According to DFT (PBEsol), monoclinic HgCu2Cl2Br2 (space group #5) has an elastic Debye temperature of 127.7 K.
At the DFT (PBEsol) level, V4ReMo3 (space group Fmmm) shows an elastic Debye temperature of 447.1 K.
According to rev-vdW-DF2, tetragonal ordered ZnS0.8Te0.2 (space group #119) has an elastic Debye temperature of 301.2 K.
According to DFT (r2SCAN), cubic YRa2PO6 (space group #225) has an elastic Debye temperature of 460.3 K.